Simulation summary

Q: What does r2SCAN give for monoclinic AlNaP3Sr2 (#12)?
A: The highest phonon frequency is 446 cm-1, the mean phonon frequency is 196 cm-1, the Debye temperature of the mean phonon frequency is 375 K, the widest phonon gap is 15 cm-1, the zero point energy is 36.4 meV/atom and the isochoric specific heat at 298 K is 0.502 J/(g K).

Q: What does r2SCAN+rVV10 give for monoclinic Ba2Br5Cs (#14)?
A: The vibrational free energy (50 K) is 13 meV/atom, the vibrational free energy (100 K) is 4 meV/atom, the vibrational free energy (200 K) is -31 meV/atom, the vibrational free energy (298 K) is -77 meV/atom, the vibrational free energy (600 K) is -265 meV/atom and the vibrational free energy (1000 K) is -574 meV/atom.